{"compound": "sublimation In2(C7H10F6NO2)2(Me)4(s) → In2(C7H10F6NO2)2(Me)4(g) (C7H10F6NO2 has SMILES COCCNCC([O-])(C(F)(F)F)C(F)(F)F)", "system": "molecular solid crystallizing in P21/c, primitive cell containing 2 formula units", "method": "rev-vdW-DF2", "remark": "this method missed its lab check on differences between like compounds; probably too high, as the crystal has no thermal expansion or disorder", "entropy of sublimation at 298 K and 1 bar [J/(mol K)]": 274}